Calculations on a-Zr0.53Ba0.47O0.931N0.399 with r²SCAN+rVV10 (remark: a learned potential made the glass) yield a ρ of 5.343 g cm⁻³, an elastic modulus of 69.891 GPa, an average cation coordination number of 5.822, an average bond length of 2.456 Å and a formation energy relative to the pure elements of -2.774 eV atom⁻¹.

With r²SCAN+rVV10, we obtain for amorphous 24.2In2O3-44.7ZnO-31.1SnO2 (mol%) (remark: a learned potential made the glass; this method failed its lab check; its conductivities tend to be low) a thermal conductivity at room temperature from Allen-Feldman theory of 0.800 W/mK and a D_th at room temperature of 0.312 mm²/s.

Calculations on amorphous B54C46 at 1.868 g/cm³ with r²SCAN+rVV10 (remark: a learned potential made the glass; this method failed its lab check; its conductivities tend to be low) yield a thermal conductivity at room temperature from Allen-Feldman theory of 1.42 W/mK and a D_th at room temperature of 0.742 mm²/s.

With r2SCAN meta-GGA, we obtain for a-B49C24N10H17 (density 2.634 g/cm³) (remark: a learned potential made the glass) a low-frequency dielectric constant of 13.223.